| Crystal | Space group | System | Method | Remark | Result | experimental value |
|---|---|---|---|---|---|---|
| Ir3CoCu2Al6 | Pmm2 | Pd substituting for Cu (14-fold site), 1 in 8 | PBEsol | - | density of states within about 0.4 eV of the Fermi level 0.372 states/eV per atom; spin polarisation near the Fermi level -3.74 %; net spin moment of the cell 1.614 μB; largest spin moment on one atom 0.405 μB | - |
| Sr₂Rh₄GeSb₃ | P4̄m2, tetragonal | neutral Vac_Rh center (site 1 of 3), periodic cell with 30 atoms | SCAN+rVV10 | - | density of states within about 0.4 eV of the Fermi level 0.567 states/eV per atom | - |
| vanadium pentoxide | P1̄, triclinic | - | GW (G₀W₀@r2SCAN) | - | computed band gap 3.19 eV | V2O5 (Pmmn): band gap = 2.24 eV (single crystal) |
| NaBaAgSnSe4 | I-4 | (100) surface, 7.4 Å film | PET-MAD-S 1.6 (machine-learned potential) | - | surface energy 0.27 J/m² | - |
| Ti5C4O | R-3m | - | r2SCAN | - | density of states within about 0.4 eV of the Fermi level 0.368 states/eV per atom | - |
| thallium periodate | I4₁/a, tetragonal | neutral Vac_Tl center, pure-element reservoirs, 24-atom supercell | HSE06 | doubtful: it includes the strain energy of another functional's geometry | formation energy 4.05 eV | - |
| Ba4Mg3Ag | P4/mmm | In substituting for Mg (14-fold site), 1 in 12 | LDA | - | density of states within about 0.4 eV of the Fermi level 0.875 states/eV per atom | - |
| PtPd₆Au₂(100) surface | C2/m, monoclinic | 12.5 Å thick film | LDA | - | computed band gap 0.00 eV | - |
| ZrCuSn | P6̄m2, hexagonal | As_Sn center, sublattice concentration 1/12 | SOGGA | - | density of states within about 0.4 eV of the Fermi level 0.459 states/eV per atom | - |
| Mg₃Cd₃Se₄Te₂ | P3m1, trigonal | Sb_Te center (next to 4 Cd), sublattice concentration 1/8 | DD-r2SCANH | - | computed gap between filled and empty levels 0.000 eV | - |
| CoNiInSb(100) surface | P2₁, monoclinic | 14.6 Å thick film | LDA | - | computed band gap 0.00 eV | - |
| CaNb3O6 | Immm | Cl substituting for O (site 3 of 3), 1 in 24 | PBEsol | - | substitution energy 4.26 eV | - |
| MnFe₇(010) surface | Cmmm, orthorhombic | 5.9 Å thick film | SevenNet-l3i5 (machine-learned potential) | - | surface energy 2.34 J/m² | - |
| Sr2AgCuBi2 | Amm2 | - | r2SCAN | - | computed band gap 0.00 eV | - |
| barium hafnium sulfide(101̄0) surface | R3̄c, rhombohedral | 8.1 Å thick film | r2SCAN | - | electron affinity 3.99 eV | - |
| hexagonal BaFeO₃ | - | Rh_Fe center (site 1 of 2), sublattice concentration 1/6 | r2SCAN | - | density of states within about 0.4 eV of the Fermi level 0.263 states/eV per atom; spin polarisation near the Fermi level -25.68 %; net spin moment of the cell 19.02 μB; largest spin moment on one atom 3.800 μB | - |
| CaPd4Bi2 | P42/mnm | - | TM | - | density of states within about 0.4 eV of the Fermi level 0.541 states/eV per atom | - |
| Au₄InP₁₀ | R3m, rhombohedral | neutral Nᵢ center, pure-element reservoirs, 30-atom supercell | HSE06 | doubtful: it includes the strain energy of another functional's geometry | formation energy 1.74 eV | - |
| Zr₆NbRh₅(001) surface | Immm, orthorhombic | 13.7 Å thick film | PET-OMat-S (machine-learned potential) | - | surface energy 1.40 J/m² | - |
| CoAlO4 | Cmmm | - | MACE-MPA-0 (machine-learned potential) | - | bulk modulus 149 GPa | - |
| Mg₃Y₃Rh₂Zn(101̄0) surface | P6̄2m, hexagonal | 12.8 Å thick film | HSE06 | - | work function 3.04 eV | - |
| NiTeO4 | P-1 | neutral O interstitial, 36-atom cell | HLE17 | - | net spin moment of the cell 0.000 μB; largest spin moment on one atom 1.613 μB | - |
| MnTa₂S₆ | C2/m, monoclinic | 2D slab, 1-layer slab | HSE06+D3(BJ) | - | work function 5.43 eV | - |
| SrFeO₂Cl(010) surface | C2/m, monoclinic | 7.8 Å thick film | r2SCAN | not the ground state | ionization energy 4.43 eV | - |
| PtCu2Al | C2/m | (010) surface, 5.5 Å film | HSE06 | - | work function 4.48 eV | - |
| La2PtGa | P21/m | (010) surface, 6.5 Å film | r2SCAN | - | density of states within about 0.2 eV of the Fermi level 0.992 states/eV per atom | - |
| Fe₂CuAl₃ | P4/mmm, tetragonal | - | PBEsol | - | lattice constant a 2.899 Å; lattice constant c 8.476 Å; density 5.973 g/cm³; mean distance to the nearest neighbour 2.454 Å; shortest distance between two atoms 2.417 Å | - |
| TiNb₃C₂P₂(112̄0) surface | P3m1, trigonal | 6.5 Å thick film | LDA | - | work function 4.23 eV | - |
| SnPt₃S₄Se₄ | P3̄m1, trigonal | - | DD-RSH-CAM | - | computed widest gap near the Fermi level 0.782 eV; computed gap between filled and empty levels 0.782 eV | - |
| Nb4W3Mo4 | C2/m | (110) surface, 4.4 Å film | r2SCAN+SOC | doubtful: it includes the strain energy of another functional's geometry | surface energy 2.98 J/m² | - |
| NbNiGe | Pnma, orthorhombic | - | PBEsol | - | volume 13.9 Å³ per atom | - |
| Ag2RhI6 | R-3 | - | rVV10 | - | density of states within about 0.4 eV of the Fermi level 0.792 states/eV per atom; highest zone-centre vibration of the computed cell 184.5 cm⁻¹ | - |